Computed values

Ni3Si (Pm-3m), phosphorus trapped by the nickel vacancy / r²SCAN+rVV10 on rescaled r²SCAN geometries (remark: not checked against measurements; the small cell strains the interstitial, raising its energy) / log10 of the vacancy concentration per host atom required to trap 50% of the P at 100 °C: -59.3 / log10 of the vacancy concentration per host atom required to trap 50% of the P at 400 °C: -33.1 / log10 of the vacancy concentration per host atom required to trap 50% of the P at 800 °C: -21.0
NbSi2 (P6222), phosphorus trapped by the niobium vacancy / PBEsol on rescaled r²SCAN geometries (remark: not checked against measurements) / log10 of the vacancy concentration per host atom required to trap 50% of the P at 100 °C: -38.0 / log10 of the vacancy concentration per host atom required to trap 50% of the P at 400 °C: -21.7 / log10 of the vacancy concentration per host atom required to trap 50% of the P at 800 °C: -14.2
Ni2Al3 (P-3m1), phosphorus trapped by the nickel vacancy / r2SCAN meta-GGA (remark: not checked against measurements) / log10 of the vacancy concentration per host atom required to trap 50% of the P at 100 °C: -14.1 / log10 of the vacancy concentration per host atom required to trap 50% of the P at 400 °C: -8.0 / log10 of the vacancy concentration per host atom required to trap 50% of the P at 800 °C: -5.1